## an extra K atom in amorphous ZrB2, relaxed from the largest voids, mean over sites
r²SCAN results
remark: a learned potential made the glass
Bader charge of K (at the easiest hop's saddle): 0.49 e
Bader volume of K (at the easiest hop's saddle): 14.0 Å³
magnetic moment of K (at the easiest hop's saddle): 0 μB
distance from K to its nearest atom (at the easiest hop's saddle): 2.46 Å